Calculated properties

r²SCAN run on monoclinic P21/c Hf0.5Zr0.5O2 with 12.5% cation-site Ho doping and 3.12% of O sites vacant for charge compensation, zero external stress, random alloy modelled by one Hf14Zr14Ho4O62 SQS (remark: not checked against measurements) finished: energy relative to the polar orthorhombic Pca2_1 phase = -29.4 meV per formula unit
r²SCAN run on strontium and tungsten co-doped ZrO2, antipolar orthorhombic phase (Pbca), at 6.25% and 6.25% of cation sites, respectively, zero external stress, random alloy modelled by one Zr28Sr2W2O64 SQS (remark: not checked against measurements) finished: energy relative to the polar orthorhombic Pca2_1 phase = -7.9 meV per formula unit
LDA run on tetragonal (P42/nmc) ZrO2 with La on 6.25% of the cation sites, compensating vacancies on 1.56% of the O sites and uncompensated vacancies on 3.12% of the O sites, stress-free, one quasi-random Zr30La2O61 cell (remark: the same calculation in r2SCAN+rVV10 missed its lab check) finished: energy relative to the polar orthorhombic Pca2_1 phase = -28.5 meV per formula unit
HSE06 on r2SCAN+rVV10 geometries run on tetragonal (P42/nmc) Hf0.5Zr0.5O2 with La on 6.25% of the cation sites, Ce on 3.12% of the cation sites and compensating vacancies on 1.56% of the O sites, stress-free, one quasi-random Zr15Hf14La2CeO63 cell (remark: the same calculation in r2SCAN+rVV10 missed its lab check) finished: energy relative to the polar orthorhombic Pca2_1 phase = 17.1 meV per formula unit
GGA-PBEsol run on monoclinic HfO2, space group P21/c, with Ba on 6.25% and Mo on 6.25% of cation sites, zero external stress, random alloy modelled by one Hf28Ba2Mo2O64 SQS (remark: not checked against measurements) finished: energy relative to the polar orthorhombic Pca2_1 phase = -29.6 meV per formula unit
r2SCAN+rVV10 run on antipolar orthorhombic (Pbca) HfO2 with Y on 12.5% of the cation sites and compensating vacancies on 3.12% of the O sites, with the dopants filling adjacent cation planes in turn, normal to the polar phase's c axis, stress-free, Hf28Y4O62 cell (remark: not checked against measurements; a more distorted form of the stress-free polar phase is lower) finished: energy relative to the polar orthorhombic Pca2_1 phase = -24.8 meV per formula unit
r²SCAN run on monoclinic (P21/c) ZrO2 with La on 6.25% of the cation sites and Mo on 3.12% of the cation sites, stress-free, one quasi-random Zr29La2MoO64 cell (remark: not checked against measurements) finished: energy relative to the polar orthorhombic Pca2_1 phase = -28.4 meV per formula unit
LDA run on lanthanum and hydrogen co-doped monoclinic HfO2 (P21/c) with cation-site and anion-site dopant fractions of 3.12% and 1.56% respectively, zero external stress, random alloy modelled by one Hf31LaO63H SQS (remark: not checked against measurements) finished: energy relative to the polar orthorhombic Pca2_1 phase = -34.3 meV per formula unit
GGA-PBEsol run on non-polar orthorhombic (Pbcn) HfO2 with N on 1.56% of the anion sites and H on 1.56% of the anion sites, unstrained Hf32O62NH supercell (remark: not checked against measurements) finished: energy relative to the polar orthorhombic Pca2_1 phase = 76.4 meV per formula unit
GGA-PBEsol run on tetragonal (P42/nmc) HfO2 with Mg on 6.25% of the cation sites and Ta on 12.5% of the cation sites, stress-free, one quasi-random Hf26Ta4Mg2O64 cell (remark: the same calculation in r2SCAN+rVV10 missed its lab check; the tetragonal cell is distorted, and is tetragonal only on average) finished: energy relative to the polar orthorhombic Pca2_1 phase = 52.3 meV per formula unit
HSE06 on r2SCAN+rVV10 geometries run on ZrO2 + 6.25 at.% Tb (cation basis), orthorhombic Pbca, antipolar, with 1.56% of O sites empty to balance the dopant charge, zero external stress, random alloy modelled by one Zr30Tb2O63 SQS (remark: not checked against measurements) finished: energy relative to the polar orthorhombic Pca2_1 phase = -1.0 meV per formula unit
r²SCAN run on lanthanum and phosphorus co-doped HfO2, antipolar orthorhombic phase (Pbca), at 6.25% and 6.25% of cation sites, respectively, zero external stress, random alloy modelled by one Hf28La2P2O64 SQS (remark: not checked against measurements; the polar phase is strongly distorted) finished: energy relative to the polar orthorhombic Pca2_1 phase = 17.4 meV per formula unit
GGA-PBEsol run on silicon and cerium co-doped HfO2, antipolar orthorhombic phase (Pbca), at 3.12% and 3.12% of cation sites, respectively, zero external stress, random alloy modelled by one Hf30SiCeO64 SQS (remark: not checked against measurements) finished: energy relative to the polar orthorhombic Pca2_1 phase = -0.4 meV per formula unit
r2SCAN+rVV10 run on Ti-doped monoclinic Hf0.25Zr0.75O2 (P21/c) with 6.25% of cation sites substituted, zero external stress, random alloy modelled by one Zr23Hf7Ti2O64 SQS (remark: not checked against measurements) finished: energy relative to the polar orthorhombic Pca2_1 phase = -39.3 meV per formula unit
GGA-PBEsol run on antipolar orthorhombic (Pbca) HfO2 with Sc on 9.38% of the cation sites and V on 9.38% of the cation sites, stress-free, one quasi-random Hf26Sc3V3O64 cell (remark: not checked against measurements) finished: energy relative to the polar orthorhombic Pca2_1 phase = 7.1 meV per formula unit
r²SCAN run on yttrium and tungsten co-doped Hf0.5Zr0.5O2, antipolar orthorhombic phase (Pbca), at 12.5% and 6.25% of cation sites, respectively, zero external stress, random alloy modelled by one Hf13Zr13Y4W2O64 SQS (remark: not checked against measurements) finished: energy relative to the polar orthorhombic Pca2_1 phase = -1.9 meV per formula unit
r²SCAN run on antipolar Pbca HfO2 with a cation-site Sr fraction of 3.12% and O-site vacancy fractions of 1.56% compensating plus 1.56% uncompensated, zero external stress, random alloy modelled by one Hf31SrO62 SQS (remark: not checked against measurements) finished: energy relative to the polar orthorhombic Pca2_1 phase = -16.2 meV per formula unit
GGA-PBEsol run on monoclinic (P21/c) HfO2 with Na on 6.25% of the cation sites and compensating vacancies on 4.69% of the O sites, stress-free, one quasi-random Hf30Na2O61 cell (remark: not checked against measurements) finished: energy relative to the polar orthorhombic Pca2_1 phase = -47.5 meV per formula unit
r²SCAN run on monoclinic ZrO2, space group P21/c, with Mg on 6.25% and W on 6.25% of cation sites, zero external stress, random alloy modelled by one Zr28Mg2W2O64 SQS (remark: not checked against measurements) finished: energy relative to the polar orthorhombic Pca2_1 phase = -43.5 meV per formula unit